Compound & Case & Method & Remark & Core-level V 2p3/2 binding-energy shift (relative to V bonded to 4 O in gaseous VO(OiPr)3) [eV] & Final-state (screening) part of the V 2p3/2 shift (relative to V bonded to 4 O in gaseous VO(OiPr)3) [eV] \\
\hline
($\bar{1}$11)-oriented monoclinic HfO$_2$ after surface hydroxylation (2.3 × 10¹⁴ terminal and 2.3 × 10¹⁴ bridging OH groups/cm²) & V atom (in C6H14O3V; bonded to 3 O, and to 2 O of the surface) of the adsorbed product of the step O-H* + VO(OiPr)3 → O-VO(OiPr)2* + iPrOH, coverage 0.76 per nm² & r²SCAN ΔSCF on r²SCAN+rVV10 geometries & not checked against measurements; the product may have lower forms; less sure, as electrons probably drifted into a level that the hole pulls down; less sure for a transition metal in a compound & -0.32 & -1.19 \\